- monoclinic HfO2 (P21/c), C on O's site next to interstitial H, on the O site with 4 Hf neighbours at a mean 2.20 Å, net spin 1 μB at charge 0 and 0 μB at charge -1, in a metastable form at charge 0: HISS (remark: one charge is never the lowest (negative U); the host also self-traps holes; such values missed their lab check) emission linewidth at 0 K for hole capture by the -1 charge state 0.53 eV